DFT (PBE) gives CuGaRbAs2 [No. 115] (remark: doubtful) a density of states within about 0.2 eV of the Fermi energy of 0.203 states/eV per atom.